Computed values

| Crystal | System | Theory | Remark | Activation energy of the vacancy hop relative to Ti's own (barrier difference less binding) [eV] |
|---|---|---|---|---|
| In substituted at the Ti position in non-crystalline Ru50Ti50 | unweighted average over sites | r2SCAN | this method missed its lab check; a learned potential made the glass; only 1 site gave a value; sites were chosen for an easy hop of the host's atom | 0.10 |